Computed values

1. TaCo₂ (Fd3̄m): OFR2 mean density of states in a window of roughly ±0.2 eV centred on EF 1.303 states/eV per atom, near-EF spin polarization -22.96 %, largest local spin magnetic moment μ_spin 0.349 μ_B
2. Sr₂CuNi₃P₄ (P4̄m2): AM05 mean density of states in a window of roughly ±0.2 eV centred on EF 0.466 states/eV per atom
3. Ti₄CoAl₃ (Cm), +1% (001) biaxial strain, out-of-plane dimension fixed: PBEsol mean density of states in a window of roughly ±0.2 eV centred on EF 0.955 states/eV per atom, total energy per atom referenced to zero strain 2.588 meV/atom, average in-plane stress (tensile positive) 2.693 GPa
4. HfZr₃NbN₅ (Imm2): r2SCAN mean density of states in a window of roughly ±0.2 eV centred on EF 0.351 states/eV per atom
5. Mn₂CuC (R3̄m): PBEsol mean density of states in a window of roughly ±0.2 eV centred on EF 0.711 states/eV per atom, mean Fermi speed 2.972 10⁵ m/s, near-EF spin polarization -6.98 %, largest local spin magnetic moment μ_spin 2.137 μ_B
6. ScHfCoNi (F4̄3m), sheared by +1.12% between the [001] and [110] axes: PBEsol mean density of states in a window of roughly ±0.2 eV centred on EF 0.848 states/eV per atom, mean Fermi speed 4.120 10⁵ m/s, total energy per atom referenced to zero strain 0.325 meV/atom, σ_shear 0.623 GPa
7. CuS (F-43m): r2SCAN mean density of states in a window of roughly ±0.2 eV centred on EF 0.806 states/eV per atom, mean Fermi speed 5.022 10⁵ m/s, ΔE (vs. C2/m phase) -78.47 meV/atom
8. LuMn2Sn2 (I4/mmm), -4.5% biaxial strain in the (100) plane, other dimensions held: PBEsol (remark: not the ground state) mean density of states in a window of roughly ±0.2 eV centred on EF 0.922 states/eV per atom, near-EF spin polarization 13.69 %, largest local spin magnetic moment μ_spin 3.025 μ_B, total energy per atom referenced to zero strain 47.90 meV/atom, average in-plane stress (tensile positive) -9.007 GPa
9. RbPrSe2 (R-3m), at 1 GPa: r2SCAN (remark: doubtful) mean density of states in a window of roughly ±0.2 eV centred on EF 0.752 states/eV per atom
10. Sr₆In₂O (Fm3̄m): WC mean density of states in a window of roughly ±0.2 eV centred on EF 1.208 states/eV per atom
11. Cd₄Sb₂S (I4/mmm): r2SCAN mean density of states in a window of roughly ±0.2 eV centred on EF 0.335 states/eV per atom
12. A15 V3Ge (Pm-3n): LDA mean density of states in a window of roughly ±0.2 eV centred on EF 1.599 states/eV per atom
13. SnCd₂STe₂ (P3̄m1): rSCAN mean density of states in a window of roughly ±0.2 eV centred on EF 0.144 states/eV per atom
14. Ti₄CrN₄ (I4/m), (001) in-plane biaxial strain of +2.4%: HISS mean density of states in a window of roughly ±0.2 eV centred on EF 0.285 states/eV per atom, near-EF spin polarization 9.63 %, largest local spin magnetic moment μ_spin 2.986 μ_B
15. Ru₃Se₄ (R3̄m): TM mean density of states in a window of roughly ±0.2 eV centred on EF 1.173 states/eV per atom
16. Sr₂MoO₄ (I4/mmm), using the Sr₂VO₄ cell parameters: PBEsol mean density of states in a window of roughly ±0.2 eV centred on EF 0.301 states/eV per atom
17. Ag₂AuSb₄ (C2/m), +1% (001) biaxial strain, out-of-plane dimension fixed: TM (remark: doubtful: a control may not isolate what it is meant to, or may not be quite as described) mean density of states in a window of roughly ±0.2 eV centred on EF 0.516 states/eV per atom
18. LaRuPbSi (P21/m): mTASK mean density of states in a window of roughly ±0.2 eV centred on EF 0.339 states/eV per atom
19. RbGeO (I4/mmm), at 3 GPa: PBEsol mean density of states in a window of roughly ±0.2 eV centred on EF 0.253 states/eV per atom
20. MnIrNiAl (Pmmm): HSE06 (remark: doubtful: it relaxed to a cell whose proportions differ from the given one's by over 8%) mean density of states in a window of roughly ±0.2 eV centred on EF 0.144 states/eV per atom, near-EF spin polarization 79.81 %, largest local spin magnetic moment μ_spin 4.072 μ_B
21. NpS (Pm3̄m): PBEsol+D3(BJ) mean density of states in a window of roughly ±0.2 eV centred on EF 2.140 states/eV per atom, mean Fermi speed 1.905 10⁵ m/s, near-EF spin polarization 80.79 %, arithmetic mean of the Voigt and Reuss shear moduli 62.89 GPa, E_Hill 161.0 GPa, elastic stiffness constant C11 203.2 GPa
22. Hf2MnFeIr2Al2 (P-4m2): PBEsol+SOC mean density of states in a window of roughly ±0.2 eV centred on EF 0.658 states/eV per atom, largest local spin magnetic moment μ_spin 0.949 μ_B, maximum absolute local orbital moment 0.062 μ_B
23. Ti₂CoPd₂Si₄ (P3̄m1), uniaxially strained by -0.8% along [112̄0]: r2SCAN mean density of states in a window of roughly ±0.2 eV centred on EF 0.570 states/eV per atom, total energy per atom referenced to zero strain 0.336 meV/atom, stress along the uniaxial loading direction (positive for tension) -1.014 GPa
24. CaLa₂CoBi (Imma), (001) in-plane biaxial strain of -0.5%: r2SCAN mean density of states in a window of roughly ±0.2 eV centred on EF 0.591 states/eV per atom, total energy per atom referenced to zero strain 0.480 meV/atom, average in-plane stress (tensile positive) -0.521 GPa
25. TiAu₈ (I4/mmm): HSE06 mean density of states in a window of roughly ±0.2 eV centred on EF 0.421 states/eV per atom
26. Co₂FeNiS₆ (R3), uniaxially strained by -0.75% along [0001]: PBEsol mean density of states in a window of roughly ±0.2 eV centred on EF 0.459 states/eV per atom, total energy per atom referenced to zero strain 0.328 meV/atom, stress along the uniaxial loading direction (positive for tension) -0.871 GPa
27. SnTe (I4/mmm): MS-B86bl mean density of states in a window of roughly ±0.2 eV centred on EF 0.220 states/eV per atom, mean Fermi speed 5.979 10⁵ m/s
28. Ti₄Al₃ (P6/mmm): LDA mean density of states in a window of roughly ±0.2 eV centred on EF 0.604 states/eV per atom
29. FeCo₂Ga (Fm3̄m), at p = 3 GPa: r2SCAN mean density of states in a window of roughly ±0.2 eV centred on EF 0.354 states/eV per atom, mean Fermi speed 5.309 10⁵ m/s, near-EF spin polarization 3.55 %, largest local spin magnetic moment μ_spin 2.902 μ_B
30. Zr₂CoNiSi₂ (C2/m): HSE06 mean density of states in a window of roughly ±0.2 eV centred on EF 0.367 states/eV per atom, arithmetic mean of the Voigt and Reuss shear moduli 115.5 GPa, E_Hill 286.2 GPa, Hill-averaged Poisson ratio 0.239, vL (polycrystal) 7.059 km/s, S-wave velocity of the polycrystalline material 4.135 km/s
31. Mg₂ZnAl (P6₃/mmc): HSEsol (remark: doubtful) mean density of states in a window of roughly ±0.2 eV centred on EF 0.265 states/eV per atom
32. Mg₂Ni₃Si (R3̄m), uniaxially strained by -2% along [0001]: r2SCAN mean density of states in a window of roughly ±0.2 eV centred on EF 0.352 states/eV per atom, total energy per atom referenced to zero strain 4.182 meV/atom, stress along the uniaxial loading direction (positive for tension) -5.106 GPa